Task: estimate the PBEsol result for a neutral O vacancy (next to 2 Ti) in TiBaO₃ in Pm, no. 6 (30-site supercell) (remark: doubtful: the cells may differ in a second way, such as a distortion that only some of them made, so their differences needn't come from the stated change).
Answer: average outward displacement of the defect's nearest neighbors 0.138 Å and maximum atomic displacement in the host lattice 0.196 Å